{"compound": "Sb2S3", "space_group": "R-3m", "system": "electrons", "method": "HSE06+SOC", "S (600 K, doping 1e+18 cm⁻³) [μV K⁻¹]": -456, "S (600 K, doping 1e+19 cm⁻³) [μV K⁻¹]": -264, "S (600 K, doping 1e+20 cm⁻³) [μV K⁻¹]": -101}
{"compound": "hexagonal SrSnSi₃O₉", "space_group": "P6̄c2", "system": "p-type conduction", "method": "r2SCAN+SOC", "S (600 K, doping 1e+18 cm⁻³) [μV K⁻¹]": 763, "S (600 K, doping 1e+19 cm⁻³) [μV K⁻¹]": 564, "S (600 K, doping 1e+20 cm⁻³) [μV K⁻¹]": 366, "S (600 K, doping 1e+21 cm⁻³) [μV K⁻¹]": 167}
{"compound": "orthorhombic La₂ZnSnS₅", "space_group": "Cmc2₁", "system": "p-type conduction", "method": "r2SCAN+SOC", "remark": "The undoped crystal's own electrons and holes change the coefficient by 10 μV/K or more up to 10¹⁹ per cm³ at 900 K, and the second set's often at heavier doping and lower temperature too. Those values hang on the gap, and on giving electrons and holes the same relaxation time. r2SCAN usually makes a gap too narrow. HSE06 gives these bands a gap of 1.09 eV", "S (600 K, doping 1e+18 cm⁻³) [μV K⁻¹]": 648, "S (600 K, doping 1e+19 cm⁻³) [μV K⁻¹]": 457, "S (600 K, doping 1e+20 cm⁻³) [μV K⁻¹]": 265, "S (600 K, doping 1e+21 cm⁻³) [μV K⁻¹]": 104}
{"compound": "orthorhombic LiY(CN₂)₂", "space_group": "Pbcn", "system": "p-type conduction", "method": "HSE06+SOC", "S (600 K, doping 1e+18 cm⁻³) [μV K⁻¹]": 728, "S (600 K, doping 1e+19 cm⁻³) [μV K⁻¹]": 530, "S (600 K, doping 1e+20 cm⁻³) [μV K⁻¹]": 335, "S (600 K, doping 1e+21 cm⁻³) [μV K⁻¹]": 160}
{"compound": "beta-gallium sesquioxide", "space_group": "C2/m", "system": "p-type conduction", "method": "r2SCAN+SOC", "S (600 K, doping 1e+18 cm⁻³) [μV K⁻¹]": 829, "S (600 K, doping 1e+19 cm⁻³) [μV K⁻¹]": 631, "S (600 K, doping 1e+20 cm⁻³) [μV K⁻¹]": 433, "S (600 K, doping 1e+21 cm⁻³) [μV K⁻¹]": 235}
{"compound": "monoclinic Ba₂SrIn₂As₄", "space_group": "C2/m", "system": "p-type conduction", "method": "r2SCAN+SOC", "remark": "The undoped crystal's own electrons and holes change the coefficient by 10 μV/K or more up to 10¹⁸ per cm³ at 600 K and up to 10¹⁹ at 900 K, and the second set's often at heavier doping and lower temperature too. Those values, of which some even have their sign reversed, hang on the gap, and on giving electrons and holes the same relaxation time. r2SCAN usually makes a gap too narrow. HSE06 gives these bands a gap of 0.73 eV", "S (600 K, doping 1e+18 cm⁻³) [μV K⁻¹]": 181, "S (600 K, doping 1e+19 cm⁻³) [μV K⁻¹]": 389, "S (600 K, doping 1e+20 cm⁻³) [μV K⁻¹]": 210, "S (600 K, doping 1e+21 cm⁻³) [μV K⁻¹]": 74}
{"compound": "orthorhombic dipotassium pentasulfide (K₂S₅)", "space_group": "P2₁2₁2₁", "system": "p-type conduction", "method": "HSE06+SOC", "S (600 K, doping 1e+18 cm⁻³) [μV K⁻¹]": 718, "S (600 K, doping 1e+19 cm⁻³) [μV K⁻¹]": 519, "S (600 K, doping 1e+20 cm⁻³) [μV K⁻¹]": 321, "S (600 K, doping 1e+21 cm⁻³) [μV K⁻¹]": 129}
{"compound": "rhombohedral MgCdTeSe", "space_group": "R3m", "system": "p-type conduction", "method": "r2SCAN+SOC", "S (600 K, doping 1e+18 cm⁻³) [μV K⁻¹]": 530, "S (600 K, doping 1e+19 cm⁻³) [μV K⁻¹]": 333, "S (600 K, doping 1e+20 cm⁻³) [μV K⁻¹]": 149, "S (600 K, doping 1e+21 cm⁻³) [μV K⁻¹]": 46}
{"compound": "monoclinic Bi₃SbS₆", "space_group": "P2₁/m", "system": "p-type conduction", "method": "r2SCAN+SOC", "remark": "The undoped crystal's own electrons and holes change the coefficient by 10 μV/K or more up to 10¹⁹ per cm³ at 900 K, and the second set's often at heavier doping and lower temperature too. Those values, of which some even have their sign reversed, hang on the gap, and on giving electrons and holes the same relaxation time. r2SCAN usually makes a gap too narrow. HSE06 gives these bands a gap of 1.19 eV", "S (600 K, doping 1e+18 cm⁻³) [μV K⁻¹]": 706, "S (600 K, doping 1e+19 cm⁻³) [μV K⁻¹]": 512, "S (600 K, doping 1e+20 cm⁻³) [μV K⁻¹]": 317, "S (600 K, doping 1e+21 cm⁻³) [μV K⁻¹]": 138}
{"compound": "cubic cadmium polonide (CdPo)", "space_group": "F4̄3m", "system": "p-type conduction", "method": "r2SCAN+SOC", "remark": "The undoped crystal's own electrons and holes change the coefficient by 10 μV/K or more up to 10¹⁹ per cm³ at 300 K, up to 10¹⁹ at 600 K and up to 10²⁰ at 900 K, and the second set's often at heavier doping and lower temperature too. Those values, of which some even have their sign reversed, hang on the gap, and on giving electrons and holes the same relaxation time. r2SCAN can close a real gap. HSE06 gives these bands no gap", "S (600 K, doping 1e+18 cm⁻³) [μV K⁻¹]": -40, "S (600 K, doping 1e+19 cm⁻³) [μV K⁻¹]": 38, "S (600 K, doping 1e+20 cm⁻³) [μV K⁻¹]": 140, "S (600 K, doping 1e+21 cm⁻³) [μV K⁻¹]": 47}
{"compound": "trigonal InTiSbO₆", "space_group": "P3̄1c", "system": "p-type conduction", "method": "r2SCAN+SOC", "remark": "The holes are so heavy that they may hop rather than move in bands, which the calculation assumes", "S (600 K, doping 1e+18 cm⁻³) [μV K⁻¹]": 875, "S (600 K, doping 1e+19 cm⁻³) [μV K⁻¹]": 676, "S (600 K, doping 1e+20 cm⁻³) [μV K⁻¹]": 478, "S (600 K, doping 1e+21 cm⁻³) [μV K⁻¹]": 279}
{"compound": "HfSe3", "space_group": "P21/m", "system": "holes", "method": "HSE06+SOC", "S (600 K, doping 1e+18 cm⁻³) [μV K⁻¹]": 571, "S (600 K, doping 1e+19 cm⁻³) [μV K⁻¹]": 382, "S (600 K, doping 1e+20 cm⁻³) [μV K⁻¹]": 196, "S (600 K, doping 1e+21 cm⁻³) [μV K⁻¹]": 71}
{"compound": "Na2ZnSi2O6", "space_group": "Fdd2", "system": "holes", "method": "r2SCAN+SOC", "remark": "The holes are so heavy that they may hop rather than move in bands, which the calculation assumes", "S (600 K, doping 1e+18 cm⁻³) [μV K⁻¹]": 857, "S (600 K, doping 1e+19 cm⁻³) [μV K⁻¹]": 658, "S (600 K, doping 1e+20 cm⁻³) [μV K⁻¹]": 460, "S (600 K, doping 1e+21 cm⁻³) [μV K⁻¹]": 263}
{"compound": "β-Sn2P2O7", "space_group": "P-1", "system": "electrons", "method": "HSE06+SOC", "S (600 K, doping 1e+18 cm⁻³) [μV K⁻¹]": -566, "S (600 K, doping 1e+19 cm⁻³) [μV K⁻¹]": -369, "S (600 K, doping 1e+20 cm⁻³) [μV K⁻¹]": -180, "S (600 K, doping 1e+21 cm⁻³) [μV K⁻¹]": -20}
{"compound": "orthorhombic palladium phosphide sulfide (PdPS)", "space_group": "Pbcn", "system": "mobile electrons", "method": "r2SCAN+SOC", "remark": "The undoped crystal's own electrons and holes change the coefficient by 10 μV/K or more up to 10¹⁸ per cm³ at 900 K, and the second set's often at heavier doping and lower temperature too. Those values hang on the gap, and on giving electrons and holes the same relaxation time. r2SCAN usually makes a gap too narrow. HSE06 gives these bands a gap of 1.80 eV", "S (600 K, doping 1e+18 cm⁻³) [μV K⁻¹]": -676, "S (600 K, doping 1e+19 cm⁻³) [μV K⁻¹]": -478, "S (600 K, doping 1e+20 cm⁻³) [μV K⁻¹]": -282, "S (600 K, doping 1e+21 cm⁻³) [μV K⁻¹]": -102}
{"compound": "aragonite-type strontium carbonate", "system": "mobile electrons", "method": "r2SCAN+SOC", "S (600 K, doping 1e+18 cm⁻³) [μV K⁻¹]": -585, "S (600 K, doping 1e+19 cm⁻³) [μV K⁻¹]": -388, "S (600 K, doping 1e+20 cm⁻³) [μV K⁻¹]": -199, "S (600 K, doping 1e+21 cm⁻³) [μV K⁻¹]": -59}
{"compound": "hexagonal Pt₉Cu₃B₅", "space_group": "P6̄2m", "system": "p-type conduction", "method": "HSE06+SOC", "S (600 K, doping 1e+18 cm⁻³) [μV K⁻¹]": -19, "S (600 K, doping 1e+19 cm⁻³) [μV K⁻¹]": -19, "S (600 K, doping 1e+20 cm⁻³) [μV K⁻¹]": -19, "S (600 K, doping 1e+21 cm⁻³) [μV K⁻¹]": -18}
{"compound": "α-quartz beryllium difluoride", "space_group": "P3₁21", "system": "mobile electrons", "method": "HSE06+SOC", "S (600 K, doping 1e+18 cm⁻³) [μV K⁻¹]": -527, "S (600 K, doping 1e+19 cm⁻³) [μV K⁻¹]": -331, "S (600 K, doping 1e+20 cm⁻³) [μV K⁻¹]": -149}
{"compound": "monoclinic YScO₂Se", "space_group": "P2₁/m", "system": "p-type conduction", "method": "HSE06+SOC", "S (600 K, doping 1e+18 cm⁻³) [μV K⁻¹]": 633, "S (600 K, doping 1e+19 cm⁻³) [μV K⁻¹]": 435, "S (600 K, doping 1e+20 cm⁻³) [μV K⁻¹]": 242, "S (600 K, doping 1e+21 cm⁻³) [μV K⁻¹]": 75}
{"compound": "davanite (K₂TiSi₆O₁₅)", "system": "mobile electrons", "method": "r2SCAN+SOC", "remark": "The electrons are so heavy that they may hop rather than move in bands, which the calculation assumes", "S (600 K, doping 1e+18 cm⁻³) [μV K⁻¹]": -792, "S (600 K, doping 1e+19 cm⁻³) [μV K⁻¹]": -594, "S (600 K, doping 1e+20 cm⁻³) [μV K⁻¹]": -395, "S (600 K, doping 1e+21 cm⁻³) [μV K⁻¹]": -195}
{"compound": "orthorhombic BaZnOSe", "space_group": "Cmcm", "system": "p-type conduction", "method": "HSE06+SOC", "S (600 K, doping 1e+18 cm⁻³) [μV K⁻¹]": 563, "S (600 K, doping 1e+19 cm⁻³) [μV K⁻¹]": 366, "S (600 K, doping 1e+20 cm⁻³) [μV K⁻¹]": 183, "S (600 K, doping 1e+21 cm⁻³) [μV K⁻¹]": 65}
{"compound": "Ge2SiS4", "space_group": "P21/c", "system": "electrons", "method": "HSE06+SOC", "S (600 K, doping 1e+18 cm⁻³) [μV K⁻¹]": -707, "S (600 K, doping 1e+19 cm⁻³) [μV K⁻¹]": -508, "S (600 K, doping 1e+20 cm⁻³) [μV K⁻¹]": -312, "S (600 K, doping 1e+21 cm⁻³) [μV K⁻¹]": -126}
{"compound": "orthorhombic BaCaO₂", "space_group": "Pnma", "system": "p-type conduction", "method": "HSE06+SOC", "S (600 K, doping 1e+18 cm⁻³) [μV K⁻¹]": 688, "S (600 K, doping 1e+19 cm⁻³) [μV K⁻¹]": 490, "S (600 K, doping 1e+20 cm⁻³) [μV K⁻¹]": 296, "S (600 K, doping 1e+21 cm⁻³) [μV K⁻¹]": 126}
{"compound": "monoclinic CaYCuTe₃", "space_group": "P2₁/m", "system": "mobile electrons", "method": "HSE06+SOC", "S (600 K, doping 1e+18 cm⁻³) [μV K⁻¹]": -516, "S (600 K, doping 1e+19 cm⁻³) [μV K⁻¹]": -317, "S (600 K, doping 1e+20 cm⁻³) [μV K⁻¹]": -124}